First-principles data

Crystal  Space group  System  Theory  Remark  Result
Ga$_3$AlP$_4$ (gallium aluminum phosphide)  C222$_1$  $\mathrm{In_{Ga}}$ defect (site 1 of 2), substitution level 1/12  r²SCAN+rVV10  doubtful: it includes the strain energy of another functional's geometry  energy of substitution 0.45 eV
Sr-Zn compound SrZn$_3$  C2/m  -  r²SCAN+rVV10  -  DOS near E$_F$ (about ±0.4 eV) 0.446 states/eV per atom
YNiF$_5$ (yttrium nickel fluoride)  C2/c  -  r²SCAN-L  not the ground state; doubtful: it includes the strain energy of another functional's geometry  ΔE$_f$ -3.27 eV/atom
CsGaP  Immm  neutral H interstitial, 30-atom cell  optPBE-vdW  -  DOS near E$_F$ (about ±0.4 eV) 0.184 states/eV per atom
V-Fe compound V$_2$Fe  P$\bar{3}$m1  (10$\bar{1}$0) surface, thickness t = 14.0 Å  HSE06 hybrid DFT  doubtful: it includes the strain energy of another functional's geometry  surface energy per unit area 3.51 J/m²
β-tin nitride  -  -  r2SCAN meta-GGA  -  electron effective mass m* 0.11 m0
MgCdS$_2$ (magnesium cadmium sulfide)  P$\bar{4}$m2  (1 0 0) surface, thickness t = 14.2 Å  HSE06 hybrid DFT  -  mean nearest-neighbour (NN) spacing 2.454 Å; film thickness (nucleus to nucleus) 12.57 Å; closest atom–atom distance 2.370 Å
Y3BiTe2  C2/m  -  r²SCAN+SOC  -  DOS near E$_F$ (about ±0.2 eV) 0.485 states/eV per atom